Formula & System & Functional & Remark & Result \\
\hline
Si–N bond hydrolysis of the Si₃N₄ cluster model Si(NHSiH$_3$)$_2$F–NHSiH$_3$ in water, assisted by CH₃COOH & 3 additional explicit water molecules, 1 M etchant, associative mechanism & PBE0-D3(BJ)/SMD//B3LYP-D4 & this method missed its lab check; in ωB97M-V/SMD it lies below a neighboring minimum, so is no barrier from that side & Gibbs free energy change at 25 °C from the isolated reactants to the third transition state (transfer of hydrogen) 21.1 kJ mol⁻¹ \\
In-As bond oxidation in an aqueous medium with H$_2$O$_2$ as the oxidizing agent (InAs represented by an In(OH)$_2$(H$_2$O)-AsH$_2$ cluster) & explicit solvation by 4 extra waters, 1 molar etchant, oxidation in more than one elementary step & PBE0-D3(BJ)/SMD//B3LYP-D4 & this method missed its lab check; the vibrations don't confirm a saddle; includes the metal's uptake of water; the metal may hold too few waters & ΔG(separated reactants → In-As cleavage TS3) at 25 °C -255.6 kJ mol⁻¹ \\
aqueous oxidation of the Si-P bond of Si(OH)3-PH2 (a cluster model of phosphorus-doped silicon) by peracetic acid & explicit solvation by 3 extra waters, 1 molar etchant, oxidation in more than one elementary step & ωB97M-V/SMD//B3LYP-D4 & this method missed its lab check; in ωB97M-V/SMD it lies below a neighboring minimum, so is no barrier from that side & free-energy change from the separated reactants to the third transition state at 25 °C (breaking of the Si-P bond and transfer of 4 H) -297.7 kJ mol⁻¹ \\
aqueous cleavage of the Si-H bond of Si-H at a corner of a ten-atom cage cut from silicon and capped with H, as on a (111) face (a cluster model of silicon) by OH⁻ with N(CH3)4⁺ & 3 extra explicit H2O, [preassociated etchant] = 1 M, associative mechanism & PBE0-D3(BJ)/SMD//B3LYP-D4 & this method missed its lab check; in ωB97M-V/SMD it lies below a neighboring minimum, so is no barrier from that side & Gibbs free energy change at 25 °C from the isolated reactants to the third transition state (transfer of hydrogen) 45.4 kJ mol⁻¹ \\
Si–N bond cleavage in the silicon nitride cluster model Si(OH)F$_2$-NHSiH$_3$ by F⁻ with NH$_4$⁺ in aqueous solution & 3 extra explicit H2O, [preassociated etchant] = 1 M, associative mechanism & PBE0-D3(BJ)/SMD//B3LYP-D4 & this method missed its lab check; in ωB97M-V/SMD it lies below a neighboring minimum, so is no barrier from that side & Gibbs free energy change at 25 °C from the isolated reactants to the third transition state (transfer of hydrogen) 8.9 kJ mol⁻¹ \\
aqueous cleavage of the Si-O bond of SiF-O at a corner of the cube Si8O12, whose other corners bear H (a cluster model of SiO2) by HF2⁻ & 3 additional explicit water molecules, 1 M etchant, associative mechanism & PBE0-D3(BJ)/SMD//B3LYP-D4 & this method missed its lab check; in ωB97M-V/SMD it lies below a neighboring minimum, so is no barrier from that side & Gibbs free energy change at 25 °C from the isolated reactants to the third transition state (transfer of hydrogen) 40.8 kJ mol⁻¹ \\
Al–O bond cleavage in the aluminum silicate cluster model Al(OH)$_2$(H$_2$O)–OSi(OH)$_3$ by aqueous H$_2$O$_2$ with the reagent's O–O bond left intact & with 3 extra explicit water molecules and 1 M etchant, route where the new group first attaches to the metal & PBE0-D3(BJ)/SMD//B3LYP-D4 & this method missed its lab check; includes the metal's uptake of water; the metal may hold too few waters; forms with a further bridge, which can be much lower, were left out & Gibbs free energy change at 25 °C from the isolated reactants to the third transition state (transfer of hydrogen) 30.0 kJ mol⁻¹ \\
aqueous cleavage of the Sn-O bond of Sn(OH)3-OGa(OH)2(H2O) (a cluster model of an oxide of In, Ga, Zn or Sn, such as IGZO or ITO) by oxalic acid & with 3 extra explicit water molecules and 1 M etchant, route where the new group first attaches to the metal & ωB97M-V/SMD//B3LYP-D4 & this method missed its lab check; no saddle was found, so a constrained structure stands in for it; includes the metal's uptake of water; the metal may hold too few waters; forms with a further bridge, which can be much lower, were left out & ΔG(separated reactants → Sn-O cleavage TS3) at 25 °C -81.7 kJ mol⁻¹ \\
the aqueous cleavage of the Si-N bond of Si(NH2)(OH)2-N(SiH3)2 (a cluster model of silicon nitride) by HF & 3 further explicit waters, etchant at 1 mol/L, associative path & r2SCAN-D4/SMD//B3LYP-D4 & this method missed its lab check; in ωB97M-V/SMD it lies below a neighboring minimum, so is no barrier from that side & Gibbs free energy change at 25 °C from the isolated reactants to the third transition state (transfer of hydrogen) 23.1 kJ mol⁻¹ \\